Al2 N7 Sc5 in R3̄m, no. 166 by GGA-PBE → harmonic mean of the directional hole effective masses 0.429 m_0
SiGe5N8 in Pm, +0.8% biaxial strain in the (001) plane by RPBE (remark: doubtful) → harmonic mean of the directional hole effective masses 1.671 m_0